Computed values

Within transition-state theory with Eckart tunneling on PW6B95-D3(BJ)//ωB97X-D3(BJ), the gas-phase insertion WH2Cp2 + SiCl2 → WH(SiHCl2)Cp2 (remark: the same calculation in ωB97M-V missed its lab check on rates; may be far slower at low pressure) is found to have a log10(k_∞/cm³ molecule⁻¹ s⁻¹) at 100 °C of -17.9, a log10(k_∞/cm³ molecule⁻¹ s⁻¹) at 200 °C of -17.3, a log10(k_∞/cm³ molecule⁻¹ s⁻¹) at 300 °C of -16.9 and a log10(k_∞/cm³ molecule⁻¹ s⁻¹) at 400 °C of -16.6.
Within transition-state theory with Eckart tunneling on r²SCAN-D4//ωB97X-D3(BJ), the gas-phase insertion Pt(CH3)2(cod) + SiCl2 → Pt(SiCl2CH3)(CH3)(cod) (cod: 1,5-cyclooctadiene) (remark: the same calculation in ωB97M-V missed its lab check on rates; overstated, as the saddle lies below the reactants; may be far slower at low pressure) is found to have a log10(k_∞/cm³ molecule⁻¹ s⁻¹) at 100 °C of -9.6, a log10(k_∞/cm³ molecule⁻¹ s⁻¹) at 200 °C of -9.6, a log10(k_∞/cm³ molecule⁻¹ s⁻¹) at 300 °C of -10.2 and a log10(k_∞/cm³ molecule⁻¹ s⁻¹) at 400 °C of -11.0.
the gas-phase protolysis MoO2Cl2 + CH3CH(CH3)OH → MoO2(CH3CH(CH3)O)Cl + HCl was studied in transition-state theory with Eckart tunneling on PW6B95-D3(BJ)//ωB97X-D3(BJ) (remark: the same calculation in ωB97M-V missed its lab check on rates), where its log10(k_∞/cm³ molecule⁻¹ s⁻¹) at 100 °C equals -18.8, its log10(k_∞/cm³ molecule⁻¹ s⁻¹) at 200 °C equals -18.1, its log10(k_∞/cm³ molecule⁻¹ s⁻¹) at 300 °C equals -17.6 and its log10(k_∞/cm³ molecule⁻¹ s⁻¹) at 400 °C equals -17.3.
Within transition-state theory with Eckart tunneling on r²SCAN-D4//ωB97X-D3(BJ), the gas-phase reaction Hf(MeCp)2(CH3)2 + B(OH)(OSiH3)2 → Hf(OB(OSiH3)2)(MeCp)2(CH3) + CH4 (second reactant: a molecular model of boron's hydroxyl; surface modeled: silica) (remark: not checked against measurements) is found to have a log10(k_∞/cm³ molecule⁻¹ s⁻¹) at 100 °C of -19.9, a log10(k_∞/cm³ molecule⁻¹ s⁻¹) at 200 °C of -19.4, a log10(k_∞/cm³ molecule⁻¹ s⁻¹) at 300 °C of -19.1 and a log10(k_∞/cm³ molecule⁻¹ s⁻¹) at 400 °C of -18.9.
Within transition-state theory with Eckart tunneling on PW6B95-D3(BJ)//ωB97X-D3(BJ), the gas-phase reaction Si(CH3)2(N(CH3)2)2 + SiF(OH)(OSiH3)2 → Si(CH3)2(N(CH3)2)(OSiF(OSiH3)2) + HN(CH3)2 (second reactant: a molecular model of a silanol beside a fluoride; surface modeled: silica) (remark: not checked against measurements; part of the path wasn't followed, so the barrier may be higher) is found to have a log10(k_∞/cm³ molecule⁻¹ s⁻¹) at 100 °C of -21.0, a log10(k_∞/cm³ molecule⁻¹ s⁻¹) at 200 °C of -20.4, a log10(k_∞/cm³ molecule⁻¹ s⁻¹) at 300 °C of -20.0 and a log10(k_∞/cm³ molecule⁻¹ s⁻¹) at 400 °C of -19.7.
Within transition-state theory with Eckart tunneling on PW6B95-D3(BJ)//ωB97X-D3(BJ), the gas-phase ligand-exchange reaction BBr3 + AlCl3 → BBr2Cl + AlBrCl2 (remark: not checked against measurements; overstated, as the saddle lies below the reactants) is found to have a log10(k_∞/cm³ molecule⁻¹ s⁻¹) at 100 °C of -11.3, a log10(k_∞/cm³ molecule⁻¹ s⁻¹) at 200 °C of -12.0, a log10(k_∞/cm³ molecule⁻¹ s⁻¹) at 300 °C of -12.5 and a log10(k_∞/cm³ molecule⁻¹ s⁻¹) at 400 °C of -12.8.
Within transition-state theory with Eckart tunneling on CCSD(T)//ωB97X-D3(BJ), the gas-phase reaction Al(CH3)3 + Si(OH)(NH2)3 → Al(OSi(NH2)3)(CH3)2 + CH4 (second reactant: a molecular model of a silanol on nitride; surface modeled: silicon nitride) (remark: not checked against measurements; overstated, as the saddle lies below the reactants) is found to have a log10(k_∞/cm³ molecule⁻¹ s⁻¹) at 100 °C of -11.9, a log10(k_∞/cm³ molecule⁻¹ s⁻¹) at 200 °C of -12.6, a log10(k_∞/cm³ molecule⁻¹ s⁻¹) at 300 °C of -13.1 and a log10(k_∞/cm³ molecule⁻¹ s⁻¹) at 400 °C of -13.4.
Within transition-state theory with Eckart tunneling on ωB97M-V//ωB97X-D3(BJ), the gas-phase oxygen transfer Co(CO)2(NO) + N2O → CoO(CO)2(NO) + N2 (remark: this method missed its lab check on rates; spin-contaminated; a lower saddle may exist; one step's saddle wasn't found in DFT; needs a change of spin, so may be far slower) is found to have a base-10 logarithm of the bimolecular rate constant in cm³ molecule⁻¹ s⁻¹ for the triplet path at 100 °C in the high-pressure limit of -27.5, a base-10 logarithm of the bimolecular rate constant in cm³ molecule⁻¹ s⁻¹ for the triplet path at 200 °C in the high-pressure limit of -24.3, a base-10 logarithm of the bimolecular rate constant in cm³ molecule⁻¹ s⁻¹ for the triplet path at 300 °C in the high-pressure limit of -22.2 and a base-10 logarithm of the bimolecular rate constant in cm³ molecule⁻¹ s⁻¹ for the triplet path at 400 °C in the high-pressure limit of -20.7.
Within transition-state theory with Eckart tunneling on PW6B95-D3(BJ)//ωB97X-D3(BJ), the gas-phase oxidative addition Ru(Me-amd)2(CO) + NH3 → RuH(Me-amd)2(NH2)(CO) (Me-amd: N,N'-dimethylacetamidinate) (remark: the same calculation in ωB97M-V missed its lab check on rates; may be far slower at low pressure) is found to have a log10(k_∞/cm³ molecule⁻¹ s⁻¹) at 100 °C of -28.8, a log10(k_∞/cm³ molecule⁻¹ s⁻¹) at 200 °C of -25.7, a log10(k_∞/cm³ molecule⁻¹ s⁻¹) at 300 °C of -23.6 and a log10(k_∞/cm³ molecule⁻¹ s⁻¹) at 400 °C of -22.1.
Within transition-state theory with Eckart tunneling on r²SCAN-D4//ωB97X-D3(BJ), the silyl-transfer reaction RhCl(CO)2 + SiH4 → Rh(SiH3)(CO)2 + HCl in the gas phase (remark: not checked against measurements) is found to have a log10(k_∞/cm³ molecule⁻¹ s⁻¹) at 100 °C of -14.4, a log10(k_∞/cm³ molecule⁻¹ s⁻¹) at 200 °C of -13.7, a log10(k_∞/cm³ molecule⁻¹ s⁻¹) at 300 °C of -13.5 and a log10(k_∞/cm³ molecule⁻¹ s⁻¹) at 400 °C of -13.3.
the formation of IrH(NH2)Cl(CO)3 from IrCl(CO)3 and NH3 by gas-phase oxidative addition was studied in transition-state theory with Eckart tunneling on PBE0-D3(BJ)//ωB97X-D3(BJ) (remark: the same calculation in ωB97M-V missed its lab check on rates; may be far slower at low pressure), where its log10(k_∞/cm³ molecule⁻¹ s⁻¹) at 100 °C equals -35.8, its log10(k_∞/cm³ molecule⁻¹ s⁻¹) at 200 °C equals -31.2, its log10(k_∞/cm³ molecule⁻¹ s⁻¹) at 300 °C equals -28.0 and its log10(k_∞/cm³ molecule⁻¹ s⁻¹) at 400 °C equals -25.8.
the gas-phase ligand-exchange reaction GeCl4 + SiH3N(CH3)2 → GeCl3N(CH3)2 + SiH3Cl was studied in transition-state theory with Eckart tunneling on ωB97M-V//ωB97X-D3(BJ) (remark: not checked against measurements; part of the path wasn't followed, so the barrier may be higher), where its log10(k_∞/cm³ molecule⁻¹ s⁻¹) at 100 °C equals -23.8, its log10(k_∞/cm³ molecule⁻¹ s⁻¹) at 200 °C equals -22.1, its log10(k_∞/cm³ molecule⁻¹ s⁻¹) at 300 °C equals -21.0 and its log10(k_∞/cm³ molecule⁻¹ s⁻¹) at 400 °C equals -20.2.